Calculated properties

When a (001)-oriented monoclinic Mo2CuP surface (space group C2/m) (slab: large) is calculated with r2SCAN, the r2SCAN-calculated nitrogen adsorption energy ΔE_N is -1.89 eV, the r2SCAN-calculated oxygen adsorption energy ΔE_O is -1.55 eV and the nitrogen adsorption energy minus oxygen adsorption energy with the r2SCAN meta-GGA functional is -0.349 eV.

We ran r2SCAN on the (0001) surface of Ca2Rh3Zn (space group R-3m) and found that its r2SCAN-calculated nitrogen adsorption energy ΔE_N is -1.51 eV.

We ran r2SCAN on the (10-12) surface of CaIn2 (space group P63/mmc) (slab: large) and found that its r2SCAN-calculated nitrogen adsorption energy ΔE_N is -0.22 eV.

When a (110)-oriented cubic MgRh2Ge surface (space group Fm-3m) is calculated with r2SCAN, the r2SCAN-calculated nitrogen adsorption energy ΔE_N is 0.44 eV, the r2SCAN-calculated oxygen adsorption energy ΔE_O is 0.36 eV and the nitrogen adsorption energy minus oxygen adsorption energy with the r2SCAN meta-GGA functional is 0.08 eV.